First-principles data

According to DFT-LDA, P substituting for Ge (site 3 of 5) in Si3Ge5 in P3m1 (20% P) has a calculated gap between filled and empty levels of 0.000 eV.

According to PET-MAD-S 1.6+D3(BJ) (machine-learned potential), BiSbBr6 in C2 has a lowest optical phonon at the zone centre (negative if imaginary) of 33.56 cm⁻¹.

At the r2SCAN meta-GGA level, a neutral Ni vacancy in MgNiO2 in R-3m (28-atom cell) shows a net spin moment of the cell of 10 μB and a largest spin moment on one atom of 1.464 μB.

At the TPSS level, the (10-10) surface plane of 2H-AlN (13.5 Å film) shows an ionization energy of 5.63 eV. Experiment gives AlN (P63mc) an ionisation energy of 9.5 eV (air-exposed epitaxial film, unchanged after sputter and anneal, synchrotron ARUPS).

According to DFT (PBEsol), the (110) surface plane of L10 NiFe (14.0 Å film) has a density of states within about 0.2 eV of the Fermi level of 0.843 states/eV per atom, a spin polarisation near the Fermi level of -41.81 % and a largest spin moment on one atom of 2.887 μB.

At the DFT (PBE) level, the (101) surface plane of Ni2B in I4/mcm (8.0 Å film) shows a density of states within about 0.2 eV of the Fermi level of 0.617 states/eV per atom.

According to PET-OMat-S (machine-learned potential), the (100) surface plane of ordered HgSe0.4Te0.6 in Imm2 (4.6 Å film) has a surface energy of 0.07 J/m2.

At the DFT (PBE) level, the (001) surface plane of ordered Sc0.5Al0.5N in I41/amd (6.3 Å film) shows an electron affinity of 2.18 eV.

At the PBE+D3(BJ) level, In2SeS in P-3m1 (under -1.5% of biaxial strain in the (0001) plane) shows a lattice constant a of 3.897 Å and a lattice constant c of 16.62 Å.

According to PET-OMAD-S (machine-learned potential), a neutral Se_{S} center (site 3 of 3) in ordered W0.5Mo0.5S1.5Se0.5 in P3m1 (24-atom cell, from the pure elements) (remark: doubtful: it includes the strain energy of another functional's geometry) has a defect formation energy of 0.42 eV.

At the r2SCAN+SOC level, HfNbW4Zr2Si8 in Pm (remark: doubtful: it includes the strain energy of another functional's geometry) shows an energy of mixing from HfW2ZrSi4 and NbW2ZrSi4 in the Pm structure of 1.432 meV/atom.

At the DFT (PBEsol) level, a Sb_{W} center (site 1 of 2) in WSiC2 in P3m1 (1 in 8) shows a substitution energy of 2.53 eV.

According to PET-OMat-S (machine-learned potential), ordered Hf0.75Zr0.25 in P-6m2 has an elastic constant C44 of 45.81 GPa, a Poisson's ratio (Hill average) of 0.280, a longitudinal speed of sound in a polycrystal of 3.868 km/s, a transverse speed of sound in a polycrystal of 2.140 km/s and an elastic Debye temperature of 250.9 K.

At the SevenNet-0 (machine-learned potential) level, a neutral Li_{i} center in SrCuO2 in Cmcm (32-atom cell, from the pure elements) shows a defect formation energy of -1.07 eV.

At the DFT (PBEsol) level, the (010) surface plane of TiNb2N3 in Cmcm (7.6 Å film) shows a surface energy of 2.41 J/m2.

According to DFT (PBEsol), a Ba_{Sr} center in MgCu2-type SrAl2 in Fd-3m (25% Ba) has a density of states within about 0.4 eV of the Fermi level of 0.519 states/eV per atom.